1. SrSnS₂(001) (P2₁/m, #11), film 11.8 angstroms in thickness: PET-OMat-S (machine-learned potential) surface energy 0.31 J/m2
2. Mg₂CdZn₂S₅(100) (I4̄m2, #119), film 5.9 angstroms in thickness: AM05 (remark: doubtful: it includes the strain energy of another functional's geometry) surface energy 0.59 J/m2